DFT results

alpha-O7V2Zn2 (C2/c) by r²SCAN+rVV10 => self-trapping energy of the electron polaron 0.28 eV, self-trapped electron level depth 0.76 eV
Ba24FeMo7O48 (P1) by r2SCAN => V/N 16.1 Å^3/atom
HfNdO6Sb (P312) by HSE06 (remark: without spin-orbit coupling) => minimum direct CB1–CB2 splitting near the CBM (HSE06, up to 5 eV) 2.43 eV
triclinic CaGe2O5 by r²SCAN+rVV10 => crystallographic density D_x 4.90 g cm⁻³, energy relative to competing phases 7 meV atom⁻¹, atomisation energy per atom 5.42 eV per atom; vs experimental value: CaGe2O5 (phase not stated): density 4.86 g/cm³
BKMgO3 (P213) by r2SCAN => magnetic moment 0.00 μB/atom
Fe7Ni3 (C2/m), (11-2)-oriented surface by r2SCAN => energy of oxygen adsorption with the regularized-restored SCAN (r²SCAN) functional -0.90 eV
CInSm3 (Pm-3m) by r2SCAN => rigidity modulus 56 GPa, Young's modulus E 135 GPa
Nd8NiCr7O24 (P-1) by r²SCAN+U => rigidity modulus 95 GPa, Young's modulus E 244 GPa